DFT results

With ωB97X-D3(BJ), we obtain for gaseous SnCl3(hfac)⁻ (doublet, anion of: trichloro(hexafluoroacetylacetonato)tin) a Hirshfeld spin population on the hexafluoroacetylacetonato ligand of 0.98.